rhombohedral Al1 Ga1 N1 P1 (space group No. 160), +0.5% biaxial strain parallel to (0001) by HSE06 -> calculated band gap Eg 0.00 eV
monoclinic Cd1 Hg2 Mg3 S6 (space group No. 12) by PBEsol -> ρ_calc 4.517 g/cm^3, mean nearest-neighbour (NN) spacing 2.376 Å, unit-cell parameter a 6.815 Å, cell length b 11.80 Å, unit cell dimension c 7.471 Å, lattice angle β of the conventional cell 107.7 °
hexagonal Al1 Au2 Ca1 (space group No. 194) by PBEsol -> mean atomic volume 20.2 Å³ per atom
hexagonal B1 Mg3 N3 (space group No. 176) by DSH -> calculated Eg^dir 4.271 eV